LuCuIn (10-10) in P-62m, thickness t = 12.6 Å by hybrid DFT (HSE06) => work function Φ 3.58 eV